{"formula": "TiNb2CN2", "sg": "I4mm", "xc": "MACE-MPA-0 (machine-learned potential)", "lowest zone-center optical phonon frequency (negative if imaginary) [cm-1]": 108.7}
{"formula": "monoclinic BiSnSbTe₄", "sg": "P2₁/m", "xc": "DFT (LDA)", "lowest zone-center optical phonon frequency (negative if imaginary) [cm-1]": 35.17}
{"formula": "rhombohedral ScSbSe₂Te", "sg": "R3m", "xc": "PET-OMat-S+D3(BJ) (machine-learned potential)", "lowest zone-center optical phonon frequency (negative if imaginary) [cm-1]": 53.81}
{"formula": "orthorhombic PdNiGe₂ (palladium nickel germanide)", "sg": "Pmn2₁", "xc": "MACE-MPA-0 (machine-learned potential)", "lowest zone-center optical phonon frequency (negative if imaginary) [cm-1]": 78.08}
{"formula": "Sb4S3Te3", "sg": "Cm", "xc": "SevenNet-l3i5 (machine-learned potential)", "lowest zone-center optical phonon frequency (negative if imaginary) [cm-1]": -44.16}
{"formula": "cubic Nb-Al compound NbAl₁₂", "sg": "Im3̄", "xc": "DFT-PBEsol", "lowest zone-center optical phonon frequency (negative if imaginary) [cm-1]": 123.7}
{"formula": "Ta2NbWMo2", "sg": "Cmm2", "xc": "DFT-PBEsol", "lowest zone-center optical phonon frequency (negative if imaginary) [cm-1]": 57.94}
{"formula": "monoclinic ordered RuGe₀.₅Si₀.₅", "sg": "P2₁", "xc": "DFT-PBE", "lowest zone-center optical phonon frequency (negative if imaginary) [cm-1]": 131.2}
{"formula": "Cu2CdSnO4", "sg": "C2/m", "xc": "DFT-PBEsol", "lowest zone-center optical phonon frequency (negative if imaginary) [cm-1]": 78.11}
{"formula": "rhombohedral ordered ZnSe₀.₄Te₀.₆", "sg": "R3m", "xc": "PET-MAD-S 1.6 (machine-learned potential)", "lowest zone-center optical phonon frequency (negative if imaginary) [cm-1]": 34.12}
{"formula": "beta-InSe", "sg": "P63/mmc", "xc": "PET-OMat-S+D3(BJ) (machine-learned potential)", "lowest zone-center optical phonon frequency (negative if imaginary) [cm-1]": 17.52}
{"formula": "trigonal GeSSe", "sg": "P3m1", "xc": "PET-OMat-S+D3(BJ) (machine-learned potential)", "lowest zone-center optical phonon frequency (negative if imaginary) [cm-1]": 136.2}
{"formula": "Y3C2I", "sg": "P-3m1", "xc": "MACE-MPA-0 (machine-learned potential)", "lowest zone-center optical phonon frequency (negative if imaginary) [cm-1]": 39.66}
{"formula": "Sc4AlN5", "sg": "I4/m", "xc": "PET-OMAD-S (machine-learned potential)", "lowest zone-center optical phonon frequency (negative if imaginary) [cm-1]": 108.0}
{"formula": "tetragonal Rh-Co compound RhCo₄", "sg": "I4/m", "xc": "PET-OMat-S (machine-learned potential)", "lowest zone-center optical phonon frequency (negative if imaginary) [cm-1]": 155.6}
{"formula": "Zr2NbC2N", "sg": "P-3m1", "xc": "PET-OMAD-S (machine-learned potential)", "lowest zone-center optical phonon frequency (negative if imaginary) [cm-1]": 144.3}
{"formula": "trigonal ordered GaTe₀.₅Se₀.₅", "sg": "P3̄m1", "xc": "PBE+D3(BJ)", "lowest zone-center optical phonon frequency (negative if imaginary) [cm-1]": 19.40}
{"formula": "orthorhombic Au-Cu-Sn compound AuCuSn₂", "sg": "Imm2", "xc": "MACE-MPA-0 (machine-learned potential)", "lowest zone-center optical phonon frequency (negative if imaginary) [cm-1]": 34.58}
{"formula": "IrCo", "sg": "C2/m", "xc": "MACE-MPA-0 (machine-learned potential)", "lowest zone-center optical phonon frequency (negative if imaginary) [cm-1]": 97.14}
{"formula": "monoclinic Ag-Ni-Sn compound Ag₂Ni₃Sn₂", "sg": "C2/m", "xc": "PET-OMat-S (machine-learned potential)", "lowest zone-center optical phonon frequency (negative if imaginary) [cm-1]": 47.38}
{"formula": "rhombohedral Cd₄MgSe₃Te₂", "sg": "R3m", "xc": "MACE-MPA-0+D3(BJ) (machine-learned potential)", "lowest zone-center optical phonon frequency (negative if imaginary) [cm-1]": 19.81}
{"formula": "trigonal InBP₂", "sg": "P3m1", "xc": "DFT-PBE", "lowest zone-center optical phonon frequency (negative if imaginary) [cm-1]": 80.62}
{"formula": "Ni2O3", "sg": "R-3c", "xc": "SevenNet-0 (machine-learned potential)", "lowest zone-center optical phonon frequency (negative if imaginary) [cm-1]": 125.1}
{"formula": "orthorhombic ordered PtGe₀.₅Si₀.₅", "sg": "Pmc2₁", "xc": "PET-OMat-S (machine-learned potential)", "lowest zone-center optical phonon frequency (negative if imaginary) [cm-1]": -32.28}